DFT results

When the reaction AsH3(g) + H* → AsH2* + H2(g) (exchange with a surface group; the two bonds swap partners) at a surface Si atom on H-covered Si(111) (1.15 nm² cell) is calculated with r²SCAN+rVV10, the length of the new As-Si bond in the product is 2.39 Å.